Ge(110) whose top Ge atoms each carry one H, after 8.8 O per nm² have adsorbed, 1.36 nm² cell; r2SCAN+rVV10; mean q_Bader(O) for added O bonded to 1 Ge and 1 H: -1.24 e; mean O–Ge interatomic distance for added O bonded to 1 Ge and 1 H: 1.802 Å; mean O–H distance for added O bonded to 1 Ge and 1 H: 0.987 Å